Simulation summary

DFT-PBEsol predicts that AlCu (space group #166) (uniaxial [0001] strain of +1.2%) has a calculated band gap of 0.00 eV. When unstrained AlCu (body-centered orthorhombic) is measured, the band gap is 0 eV (metallic, no gap).